Q: What does r²SCAN+rVV10 give for an isolated Mn adatom at a close-packed step edge of Pt(100) (remark: this method missed its lab check on metal adatoms; the program warned about an electronic state)?
A: The E$_{ads}$ at the step foot (vs. free atom, negative = bound) is -5.201 eV.

Q: What does r²SCAN-D4//ωB97X-D3(BJ) give for the gas-phase abstraction TiCpCl3 + SiCl3 → TiCpCl2 + SiCl4 (remark: the same calculation in ωB97M-V missed its lab check on activation energies)?
A: The ΔH‡ (298 K, doublet path, vs. separated reactants) is -15.0 kJ/mol.